Calculated properties

Compound; Space group; Case; Method; Remark; Result
alpha-Ga2O3; R-3c; hydrogen interstitial, +1 charge state, 1 × 10²⁰ defects per cm³, excluding phonon scattering by free carriers; PBEsol (partly with r2SCAN force constants) + T-matrix and Boltzmann transport; "the same calculation in r2SCAN missed its lab check on dopants that give free carriers; the defect's scattering is probably a little low"; "in-plane (⊥ c) lattice thermal conductivity at room temperature 14.2 W/(m K); phonon thermal conductivity parallel to the c-axis at room temperature 14.7 W/(m K)"
gas-phase dissociation SiH(OEt)⁻ → Si(OEt) + H⁻; -; -; ωB97M-V//ωB97X-D3(BJ); not checked against measurements; dissociation energy at 0 K 2.72 eV
InGaZnO4 in the amorphous phase; -; "O atom (bonded to 1 In, 1 Ga and 1 Zn; 2.63 Å from the defect) at an O vacancy holding one H (charge -1; as H on metal; the missing O was bonded to 2 Ga and 1 Zn; nearest metals In at 2.0 Å, In at 2.1 Å, In at 2.4 Å, Ga at 2.8 Å and Ga at 3.5 Å)"; r2SCAN meta-GGA; "such values missed their lab check; a learned potential made the glass; it may ionize in a larger cell; metals trap two of the electrons, and in HSE06 such forms are almost never as stable as charge +1"; "nuclear quadrupole coupling constant C_Q of ¹⁷O 5.73 MHz; asymmetry parameter η of the electric field gradient tensor 0.13"
methylated amorphous SiO2 (a model of SiOCH), with 2.8 Si-CH3 and 1.4 OH per nm²; -; reaction O-H* + SiHCl3 → O-SiHCl2* + HCl, 1.45 nm² cell, gas at 10 Pa; transition-state theory on ωB97M-V//r2SCAN+rVV10; "r2SCAN+rVV10 missed its lab check on sticking probabilities; a higher saddle may lie on the way; one patch of a glass that a learned potential made; the slab may have a lower form"; "log10 of the site-normalized net reaction rate in s⁻¹ at 150 °C, with competing channels neglected -6.2; log10 of the site-normalized net reaction rate in s⁻¹ at 250 °C, with competing channels neglected -5.2; log10 of the site-normalized net reaction rate in s⁻¹ at 350 °C, with competing channels neglected -4.4; log10 of the site-normalized net reaction rate in s⁻¹ at 450 °C, with competing channels neglected -3.9"
gas-phase reaction Zr(OMe)4 + H2O → Zr(OH)(OMe)3 + MeOH; -; -; ωB97M(2)//PBE0-D3(BJ); "not checked against measurements; the saddle lies below the separated products; the reactants first form a complex; the barrier from the reactants' complex may be much higher"; single-step enthalpy barrier at 298 K from separated reactants -5.1 kJ mol⁻¹
a-InGaZnO (In:Ga:Zn = 5:1:6) with one O atom replaced by F; -; O site, defect-free cell: d(O–Zn) = 1.97, 2.33 Å, d(O–In) = 2.05, 2.12 Å; DD-PBE0; "a learned potential made the glass; not checked against measurements; one site in one model"; "V_O filling energy per ½F2 (charge 0 vacant, +1 occupied, ε_F at the CBM, negative if energy is released) -3.85 eV; V_O filling energy per ½F2 (charge +2 vacant, +1 occupied, ε_F at the CBM, negative if energy is released) -4.26 eV"
F-substituted InGaZnO4 (R3m, 6.25% of the O sublattice, 3.1×10²¹ cm⁻³); -; crystal with Ga and Zn in separate layers, periodic array of neutral dopants, site beside 1 Ga and 3 Zn, at the undoped r2SCAN lattice, site symmetry 3m, no spin-orbit coupling; HSE06 on r2SCAN geometries; "not checked against measurements; another form is close in energy, and other methods may prefer it"; "band velocity renormalization v/v_undoped at the Fermi surface (corrected for Brillouin-zone folding) 1.04; unfolded spectral weight at the Fermi wave vector k_F 97 %; F-projected weight of the band at E_F 1.3 %; band weight on replaced host atom (undoped, at FS) 2.5 %"
PtAl2; Fm-3m; O trapped at a vacancy of Pt; r2SCAN+rVV10 on rescaled r2SCAN geometries; "not checked against measurements; a lower, broken-up form of the interstitial isn't counted"; "log₁₀(N_vac/N_host) for a trapped O fraction of 0.5 at T = 100 °C -33.6; log₁₀(N_vac/N_host) for a trapped O fraction of 0.5 at T = 400 °C -18.9; log₁₀(N_vac/N_host) for a trapped O fraction of 0.5 at T = 800 °C -12.1"
oxygen interstitial in an amorphous HfO2 capacitor stack with TiN(001) electrodes and 5.2 additional O atoms per nm²; -; 1.8 angstrom from the electrode's outer atomic plane at interface no. 2, 8.6×10¹³ per square centimetre; LAK; "one site in one model; the defect moves or rebonds away from this site; includes a wider rearrangement of the stack; not checked against measurements"; defect formation energy for electrons exchanged with the electrode Fermi level, with respect to O2 molecules -1.62 eV
SiGe (F-43m) with a substitutional thallium concentration of 1.5×10²¹ cm⁻³ (6.25% of the silicon sublattice); -; ordered alloy phase, periodic dopants in the neutral charge state, undoped r2SCAN lattice vectors, spin-orbit effects omitted; HSE06 on r2SCAN geometries; not checked against measurements; "rigid-band E_V − E_F of the undoped host at the same hole density 0.446 eV; DOS at the Fermi level in the rigid-band approximation (undoped host, same hole density) 5.4e+21 per eV per cm³"
free-standing (101) slab of polar orthorhombic (Pca21) ZrO2 with 4 cation layers; -; polar c axis, F⁻ adsorption on the positive face and F-for-O substitution on the negative face, 1 of each per 37 Å² surface cell; r2SCAN+rVV10; not checked against measurements; "mean bond length of F bound to 1 cation (at the polarization's positive face) 1.94 Å; mean Bader charge of F bound to 1 cation (at the polarization's positive face) -0.73 e; average bond length of 2-fold coordinated O at the positive polar surface 2.01 Å; average Bader charge of 2-fold coordinated O on the positive polar surface -1.27 e; average bond length of 3-fold coordinated O at the positive polar surface 2.13 Å; average Bader charge of 3-fold coordinated O on the positive polar surface -1.32 e"
amorphous gallium zinc oxide with an atomic Ga:Zn ratio of 5:1; -; "O atom (bonded to 3 Ga; 2.60 Å from the defect) at an O vacancy holding one H (charge +1; as H on metal; the missing O was bonded to 2 Ga and 1 Zn; nearest metals Ga at 1.9 Å, Ga at 2.0 Å, Ga at 3.2 Å, Ga at 3.3 Å and Zn at 3.5 Å)"; LAK on r2SCAN geometries; "such values missed their lab check; a learned potential made the glass"; nuclear quadrupole coupling constant C_Q of ¹⁷O 5.39 MHz